Calculated properties

Y₃Al₃Cr₂O₁₂ (yttrium aluminum chromium oxide) in Ia-3d, temperature: 600 by Boltzmann equation in r2SCAN -> mean width of the phonons, as a share of their frequency, at 600 K by the Boltzmann equation in r2SCAN 2.50 %
rock-salt BaO in Fm-3m, temperature: 600 by Boltzmann equation in r2SCAN -> mean width of the phonons, as a share of their frequency, at 600 K by the Boltzmann equation in r2SCAN 24.70 %